crystal; system; method; remark; standard reduction potential vs SHE [V]
aqueous half-reaction [Te(OH)6] + 2 H⁺ + 2 e⁻ ⇌ [TeO(OH)2(H2O)] + 2 H2O; -; r2SCAN-D4/SMD//B3LYP-D4 with no outer waters; "the same calculation in ωB97M-V/SMD missed its lab check; the method's mean absolute error on like measurements is 0.26 V"; 0.85
aqueous half-reaction [Co(C2H7NO)(H2O)4]³⁺ + e⁻ ⇌ [Co(C2H7NO)(H2O)4]²⁺; ligand, in any protonation state: ethanolamine; PBE0-D3(BJ)/SMD//B3LYP-D4 with 12 explicit outer waters; the method's mean absolute error on like measurements is 0.19 V; 1.62
aqueous half-reaction [Ni(OH)(H2O)5]²⁺ + H⁺ + e⁻ ⇌ [Ni(H2O)6]²⁺; -; r2SCAN-D4/SMD//B3LYP-D4 with 12 explicit outer waters; "the method's mean absolute error on like measurements is 0.30 V; a ligand is largely a radical, so the oxidation state is only formal"; 2.19
aqueous half-reaction [Cu(C5H7NO4)(H2O)3] + e⁻ ⇌ [Cu(C5H7NO4)(H2O)]⁻ + 2 H2O; ligand, in any protonation state: L-glutamate; r2SCAN-D4/SMD//B3LYP-D4 with 12 explicit outer waters; the method's mean absolute error on like measurements is 0.30 V; -0.06
2H⁺/2e⁻ reduction of [PtCl3(OH)2(H2O)]⁻ to [PtCl3(H2O)]⁻ and 2 H2O in water; -; r2SCAN-D4/SMD//B3LYP-D4 with 12 explicit outer waters; "the method's mean absolute error on like measurements is 0.30 V; a species may have a lower form"; 0.92
aqueous half-reaction [RuO3(OH)(H2O)] + H⁺ + e⁻ ⇌ [RuO(OH)4]; -; PBE0-D3(BJ)/SMD//B3LYP-D4 with 12 explicit outer waters; "the method's mean absolute error on like measurements is 0.19 V; spin-contaminated; a structure keeps a stray imaginary mode"; 1.57
aqueous half-reaction [VOCl2(OH)(H2O)2] + e⁻ ⇌ [VOCl2(OH)(H2O)]⁻ + H2O; -; ωB97M-V/SMD//B3LYP-D4 with no outer waters and a literature proton hydration energy; "this method missed its lab check; the method's mean absolute error on like measurements is 0.49 V"; 1.39
aqueous half-reaction [Cu(C2H3N)(H2O)5]²⁺ + e⁻ ⇌ [Cu(C2H3N)(H2O)3]⁺ + 2 H2O; ligand, in any protonation state: acetonitrile; r2SCAN-D4/SMD//B3LYP-D4 with no outer waters and a literature proton hydration energy; "the same calculation in ωB97M-V/SMD missed its lab check; the method's mean absolute error on like measurements is 0.26 V"; 0.76
aqueous half-reaction [VOF2(OH)(H2O)2] + H⁺ + e⁻ ⇌ [VOF2(H2O)3]; -; r2SCAN-D4/SMD//B3LYP-D4 with 12 explicit outer waters; "the method's mean absolute error on like measurements is 0.30 V; a species may have a lower form"; 0.61
aqueous half-reaction [MnCl4(H2O)2]⁻ + e⁻ ⇌ [MnCl4]²⁻ + 2 H2O; -; ωB97M-V/SMD//B3LYP-D4 with 12 explicit outer waters; the method's mean absolute error on like measurements is 0.19 V; 1.40
one-electron reduction of [Ru(OH)3(H2O)3]⁺ to [Ru(OH)3(H2O)3] in aqueous solution; -; ωB97M-V/C-PCM//B3LYP-D4 with no outer waters and a literature proton hydration energy; the same calculation in ωB97M-V/SMD missed its lab check; 0.77
aqueous half-reaction [Cu(C4H4NO2)(H2O)4]⁺ + e⁻ ⇌ [Cu(C4H4NO2)(H2O)] + 3 H2O; ligand, in any protonation state: succinimidate; LC-ωPBE-D3(BJ)/SMD//B3LYP-D4 with no outer waters and a literature proton hydration energy; "the same calculation in ωB97M-V/SMD missed its lab check; the method's mean absolute error on like measurements is 0.44 V"; 0.71
the aqueous half-reaction [Pt(OH)3(H2O)3]⁺ + 2 e⁻ ⇌ [Pt(OH)3(H2O)]⁻ + 2 H2O; -; r2SCAN-D4/SMD//B3LYP-D4 with no outer waters and a literature proton hydration energy; "the same calculation in ωB97M-V/SMD missed its lab check; the method's mean absolute error on like measurements is 0.26 V"; 0.44
aqueous half-reaction [Au(OH)3(H2O)] + 2 H⁺ + 2 e⁻ ⇌ [Au(OH)(H2O)] + 2 H2O; -; ωB97M-V/SMD//B3LYP-D4 with no outer waters; "this method missed its lab check; the method's mean absolute error on like measurements is 0.49 V"; 1.35
one-electron reduction of [MoO(OH)2(H2O)3]⁺ to [Mo(OH)3(H2O)3]⁺ with uptake of one H⁺ in water; -; r2SCAN-D4/SMD//B3LYP-D4 with no outer waters; "the same calculation in ωB97M-V/SMD missed its lab check; the method's mean absolute error on like measurements is 0.26 V"; -0.44
aqueous half-reaction [FeCl3(H2O)3] + e⁻ ⇌ [FeCl3(H2O)3]⁻; -; r2SCAN-D4/SMD//B3LYP-D4 with 12 explicit outer waters; the method's mean absolute error on like measurements is 0.30 V; 0.17